{"compound": "clean copper (111) versus OH-terminated amorphous HfO2 (6.7 OH/nm²)", "system": "initial uptake of (cyclopentadienyl)tris(dimethylamido)hafnium after the inhibitor bis(dimethylamino)dimethylsilane (100 Pa; a full layer wherever it stays), at 10 Pa precursor", "method": "transition-state theory on rev-vdW-DF2//r²SCAN+rVV10 (no better than guessing on published processes)", "remark": "this method missed its lab check on sticking probabilities; first steps on ideal surfaces, not a film's selectivity; one patch of a glass that a learned potential made; this approach missed its lab check on selectivity; uptake on Cu(111) may be too high; uptake on HfO2 is rough", "log10[uptake rate on Cu(111) / uptake rate on HfO2] at 150 °C": 28.0, "log10[uptake rate on Cu(111) / uptake rate on HfO2] at 250 °C": 23.5, "log10[uptake rate on Cu(111) / uptake rate on HfO2] at 350 °C": 20.5}